tetragonal (P42/nmc) Hf0.5Zr0.5O2 with Ba on 3.12% of the cation sites and compensating vacancies on 1.56% of the O sites, stress-free, one quasi-random Zr16Hf15BaO63 cell by r2SCAN+rVV10 (remark: this method missed its lab check; the tetragonal cell is distorted, and is tetragonal only on average) -> E − E_Pca2_1 36.6 meV per formula unit
HfO2 in the monoclinic P21/c phase with cation-site fractions of 6.25% Y and 3.12% Si and a compensating O-site vacancy fraction of 1.56%, stress-free, one quasi-random Hf29Y2SiO63 cell by HSE06 on r2SCAN+rVV10 geometries (remark: not checked against measurements) -> E − E_Pca2_1 -59.0 meV per formula unit
HfO2:Ba (9.38 cat%) in the monoclinic P21/c phase with compensating V_O on 4.69% of sites, stress-free, one quasi-random Hf29Ba3O61 cell by r2SCAN+rVV10 (remark: not checked against measurements; a more distorted form of the stress-free polar phase is lower) -> E − E_Pca2_1 -46.1 meV per formula unit
nonpolar orthorhombic Pbcn polymorph of HfO2 at an Ti cation fraction of 18.8%, stress-free, one quasi-random Hf26Ti6O64 cell by HSE06 on r2SCAN+rVV10 geometries (remark: not checked against measurements) -> E − E_Pca2_1 -61.5 meV per formula unit
tetragonal HfO2:Te (P42/nmc, Te at 3.12% of cations), stress-free, one quasi-random Hf31TeO64 cell by r2SCAN+rVV10 (remark: this method missed its lab check) -> E − E_Pca2_1 87.1 meV per formula unit
Fe:HfO2 in the non-polar Pbcn phase, with Fe on 6.25% of cation sites and compensating V_O on 1.56% of O sites, stress-free, one quasi-random Hf30Fe2O63 cell by DFT-PBEsol (remark: not checked against measurements) -> E − E_Pca2_1 62.6 meV per formula unit
antipolar Pbca phase of HfO2 with Y substituted on 12.5% of the cation sites and 3.12% of the O sites vacant for charge compensation, stress-free, one quasi-random Hf28Y4O62 cell by r2SCAN+rVV10 (remark: not checked against measurements) -> E − E_Pca2_1 -5.0 meV per formula unit
antipolar HfO2 (orthorhombic, Pbca, No. 61) with cation-site occupancies of 6.25% Gd and 3.12% Si and a compensating O-site vacancy fraction of 1.56%, stress-free, one quasi-random Hf29Gd2SiO63 cell by DFT (r2SCAN) (remark: not checked against measurements) -> E − E_Pca2_1 -7.4 meV per formula unit
Hf0.5Zr0.5O2 in the monoclinic P21/c structure, Al content 6.25% of cation sites, oxygen-vacancy content 1.56% compensating and 1.56% uncompensated, per oxygen site, stress-free, one quasi-random Hf15Zr15Al2O62 cell by DFT (r2SCAN) (remark: not checked against measurements) -> E − E_Pca2_1 -30.3 meV per formula unit
tetragonal (P42/nmc) HfO2 co-doped with Al on 6.25% and Ti on 3.12% of the cation sites, with compensating vacancies on 1.56% of the O sites, stress-free, one quasi-random Hf29Al2TiO63 cell by DFT (r2SCAN) (remark: the same calculation in r2SCAN+rVV10 missed its lab check; the tetragonal cell is distorted, and is tetragonal only on average) -> E − E_Pca2_1 -2.9 meV per formula unit
ZrO2 in the monoclinic P21/c phase with cation-site fractions of 3.12% Y and 3.12% Sc and a compensating O-site vacancy fraction of 1.56%, stress-free, one quasi-random Zr30YScO63 cell by r2SCAN+rVV10 (remark: not checked against measurements) -> E − E_Pca2_1 -31.3 meV per formula unit
Sn-doped antipolar orthorhombic Pbca ZrO2 with 6.25% of the cation sites occupied by Sn, stress-free, one quasi-random Zr30Sn2O64 cell by r2SCAN+rVV10 (remark: not checked against measurements) -> E − E_Pca2_1 -12.5 meV per formula unit